polar o-Hf0.5Zr0.5O2 with 6.25% of the cations replaced by Er and 1.56% of the O sites left vacant as compensation, film orientation (111), +2% biaxial strain, Hf15Zr15Er2O63 simulation cell, one quasi-random structure by DFT (r2SCAN) (remark: not checked against measurements) -> a lattice parameter 5.318 Å, b-axis lattice constant 5.110 Å, cell length c 5.138 Å
B-substituted GaN in the layered hexagonal phase, kept flat, with B at 12.5% cation-site occupancy, zero stress, one Ga42B6N48 special quasirandom structure (SQS) by r2SCAN+rVV10 (remark: not checked against measurements) -> a lattice parameter 3.163 Å, cell length c 5.062 Å
layered hexagonal AlN co-doped with 12.5 cat% Be and 12.5 cat% Si, held flat, zero stress, one Al36Be6Si6N48 special quasirandom structure (SQS) by DFT (PBEsol) (remark: not checked against measurements) -> a lattice parameter 3.236 Å, cell length c 4.152 Å
Li2CdSn (No. 225) by DFT (r2SCAN) (remark: the lattice has imaginary phonons at 295 K in one or more functionals) -> unit-cell parameter a 6.678 Å
polar orthorhombic (Pca21) Hf0.5Zr0.5O2 with Zn on 9.38% of the cation sites and compensating vacancies on 4.69% of the O sites, stress-free, one quasi-random Zr15Hf14Zn3O61 cell by DFT (PBEsol) (remark: not checked against measurements) -> a lattice parameter 5.200 Å, b-axis lattice constant 5.036 Å, cell length c 5.068 Å
polar orthorhombic (Pca21) Hf0.5Zr0.5O2 with Al on 6.25% of the cation sites, compensating vacancies on 1.56% of the O sites and uncompensated vacancies on 1.56% of the O sites, stress-free, one quasi-random Hf15Zr15Al2O62 cell by DFT (r2SCAN) (remark: not checked against measurements) -> a lattice parameter 5.249 Å, b-axis lattice constant 5.024 Å, cell length c 5.054 Å
o-ZrO2 (Pca2₁, polar) with 4.69% of O sites vacant and uncompensated, variable-cell relaxation to zero stress, Zr32O61 supercell by DFT (r2SCAN) (remark: not checked against measurements) -> a lattice parameter 5.281 Å, b-axis lattice constant 5.076 Å, cell length c 5.070 Å
rutile TiO2 with 1 W for Ti and 2 N for O in 8 formula units, lowest arrangement found, stress-free, space group Cm, the ideal rutile cell's axes a ≤ b by r2SCAN+rVV10 (remark: not checked against measurements) -> unit cell parameter a 4.620 Å, b-axis length 4.620 Å, unit-cell dimension c 2.968 Å, V_cell/Z 31.67 Å^3, maximum lattice angle deviation from 90° 0.7 deg
Pca2₁ ZrO2 with 6.25% Sn on the cation sites, zero stress, one Zr30Sn2O64 special quasirandom structure (SQS) by hybrid DFT (HSE06) (remark: not checked against measurements) -> a lattice parameter 5.285 Å, b-axis lattice constant 5.053 Å, cell length c 5.086 Å
wurtzite Al0.67Sc0.33N with Mg on 8.33% of the cation sites and O on 8.33% of the anion sites, stress-free, one quasi-random Al28Sc16Mg4N44O4 cell by DFT (PBEsol) (remark: not checked against measurements) -> a lattice parameter 3.301 Å, cell length c 4.915 Å
wurtzite AlN containing 50 at.% scandium relative to total cations, film orientation (0001), 0% biaxial strain, Al24Sc24N48 simulation cell, one quasi-random structure by r2SCAN+rVV10 (remark: not checked against measurements) -> a lattice parameter 3.385 Å, cell length c 4.816 Å
perovskite SrHfO3 with 2 interstitial H and 1 Sr vacancy in 8 formula units, lowest arrangement found, stress-free, space group Pm, pseudocubic axes a ≤ b ≤ c by DFT-LDA (remark: not checked against measurements) -> unit cell parameter a 4.003 Å, b-axis length 4.049 Å, unit-cell dimension c 4.056 Å, V_cell/Z 65.73 Å^3, mean interoctahedral B–X–B bond angle 155.0 deg, maximum lattice angle deviation from 90° 0.3 deg
TaN (P-6m2), WC-type structure, under a constant hydrostatic pressure of 4 GPa by DFT (PBEsol) -> unit-cell parameter a 2.914 Å, cell length c 2.863 Å
B-substituted GaN in the layered hexagonal phase, kept flat, with B at 16.7% cation-site occupancy, epitaxially strained to the (0001) plane of the wurtzite phase at -1% biaxial strain, single Ga40B8N48 SQS by DFT-LDA (remark: not checked against measurements) -> a lattice parameter 3.018 Å, cell length c 5.421 Å
polar o-ZrO2 with 6.25% of the cations replaced by Zn and 3.12% of the O sites left vacant as compensation, zero stress, one Zr30Zn2O62 special quasirandom structure (SQS) by DFT (r2SCAN) (remark: not checked against measurements) -> a lattice parameter 5.262 Å, b-axis lattice constant 5.076 Å, cell length c 5.111 Å
polar o-ZrO2 with 6.25% of the cations replaced by Y and 1.56% of the O sites left vacant as compensation, film orientation (111), +1% biaxial strain, Zr30Y2O63 simulation cell, one quasi-random structure by DFT-LDA (remark: not checked against measurements) -> a lattice parameter 5.236 Å, b-axis lattice constant 5.052 Å, cell length c 5.079 Å